α-cristobalite SiO2(101) with an F coverage of 4.9 nm⁻², ligand transfer F* + Si(CH3)4 → CH3* + SiF(CH3)3, which hands CH3 to a top Si atom (originally bonded to 3 O and 1 F), simulation cell with a 1.63 nm² cross-section parallel to the surface by r2SCAN+rVV10 => zero-point energy correction to the activation barrier, relative to the adsorbed state -0.02 eV, ZPE correction to the transition-state energy (vs. separated reactants) -0.02 eV, ZPVE correction to the adsorption energy before reaction 0 eV, ΔZPE of reaction (separated reactants → separated products) 0.00 eV
Cl-covered Si(001)-2×1, strained by −1.5% in its plane, reaction SiH4(g) + Cl* → H* + SiH3Cl(g) (exchange with a surface group; the two bonds swap partners) at a surface Si atom, 2.29 nm² cell by r2SCAN+rVV10 => ΔZPE‡ (transition state minus adsorbed state) 0.01 eV, ZPE correction to the transition state energy, referenced to the separated reactants 0.04 eV, change in zero-point energy on adsorption, before reaction 0.03 eV, ΔZPE of reaction (separated reactants → separated products) 0.03 eV
clean Ge(001)-2x1 with its in-plane lattice constant changed by +1.5%, reaction GeH4(g) → GeH3* + H* (dissociative adsorption) at the two atoms of one dimer (bare Ge and bare Ge), cell cross-section 2.64 nm² parallel to the surface by r2SCAN+rVV10 => ΔZPE‡ (transition state minus adsorbed state) -0.05 eV, ZPE correction to the transition state energy, referenced to the separated reactants -0.03 eV, change in zero-point energy on adsorption, before reaction 0.02 eV, ZPE contribution to the overall reaction energy, from the separated reactants to the product 0.03 eV
otherwise chlorine-terminated Si(001)-2×1 surface, reaction Br* + H* → HBr(g) (recombinative desorption) at the two atoms of one dimer (Ge-Br and Ge-H), calculated in a cell of 2.36 square nanometers by r2SCAN+rVV10 => zero-point correction to the activation barrier -0.05 eV, zero-point correction to the reaction energy (to the separated products) -0.07 eV